First-principles data

We ran r²SCAN on intermetallic Hf3IrCu2Al3 (P-62m) and found that its interband contribution to ε2 at 0.5 eV is 44, its interband contribution to ε2 at 0.75 eV is 28, its interband contribution to ε2 at 1 eV is 28, its interband contribution to ε2 at 1.25 eV is 29, its interband contribution to ε2 at 1.5 eV is 24 and its interband contribution to ε2 at 2 eV is 20. We ran r²SCAN on Au6Zn8In (R-3) and found that its interband contribution to ε2 at 3 eV is 12 and its interband contribution to ε2 at 5 eV is 3.7.